First-principles data

Pt3B (0001) surface (P6322, #182) by RPBE → γ_surf 1.14 J m-2